Simulation summary

formula	symmetry	system	functional	remark	result
BaAg2GeS4	I222	neutral Ag on the Ba site, 32-atom host supercell, chemical potentials taken from the elemental phases	rev-vdW-DF2	doubtful: it includes the strain energy of another functional's geometry	formation energy 5.5 eV
Pt6Ni2Al	C2/m	-	EAM (force field)	-	bulk modulus 242 GPa
anti-ThCr2Si2-type La2BiO2	-	Hf on the Bi site, Hf doping level: 11.1%	r2SCAN	-	density of states within about 0.4 eV of the Fermi level 0.236 states/eV per atom
ZrTiSi4	P-1	(010) surface, 5.0 Å film	HSEsol	-	computed band gap 0.0 eV
GaAlNP	Pmn21	neutral N interstitial, 32-atom host supercell, chemical potentials taken from the elemental phases	PET-OMat-S+D3(BJ) (machine-learned potential)	-	formation energy 0.6 eV
HfSn3Se8	P-1	Sb on the Se site (site 1 of 4), site fraction 1/16	r2SCAN+D3(BJ)	doubtful: it includes the strain energy of another functional's geometry	substitution energy 2.0 eV
YPtNi	P-62m	-	r2SCAN+rVV10	doubtful: it includes the strain energy of another functional's geometry	formation energy -0.8 eV/atom
cubic perovskite TlMnCl3	-	I on the Cl site, site fraction 1/18	r2SCAN+rVV10	doubtful: it includes the strain energy of another functional's geometry	substitution energy 1.3 eV
AgTaS3	Cmcm	-	LDA	-	density of states within about 0.4 eV of the Fermi level 0.073 states/eV per atom
Zn2Y3InGe2N8	C2	-	PBEsol	-	mean electron effective mass 0.24 m_e
BaAg3In	-	slab cut parallel to the (100) plane, thickness ≈ 8 Å	HSEsol+SOC	-	work function 3.6 eV
Ta3Cu2	I4/mmm	W on the Ta site (14-fold site), W doping level: 16.7%	LDA	-	density of states within about 0.4 eV of the Fermi level 0.536 states/eV per atom